formula; system; method; remark; Bader charge on the attacked Ga atom [e]; Bader charge on the leaving O atom [e]
Ga2O3 in the amorphous state; reaction Ga-O + H2S → Ga-SH + H-O of one molecule with one Ga-O bond, prior to adsorption, one representative bond of length 2.01 Å between the Ga to be attacked (bound to 6 O) and the leaving O (bound to 3 Ga, at 107° and 131° to the bond); r2SCAN+rVV10; a learned potential made the glass; 2.02; -1.30